When VRuNi [P-6m2, #187] is calculated with HSE, the volume is 12.2 Å³/atom.